Computed values

Compound	Space group	Method	Direct absorption onset at α = 1 μm⁻¹ [eV]	Calculated absorption onset relative to the band gap [eV]	Direct absorption onset at α = 10 μm⁻¹ [eV]	Absorption coefficient at 589 nm from direct transitions [per μm]	η_max of an ideal 0.5 μm thick solar cell (direct transitions only) [%]
hexagonal GdHCl2	P63/mmc, #194	r²SCAN+rVV10 shifted to the HSE06 gap	5.40	0.06	5.57	0.00	0.0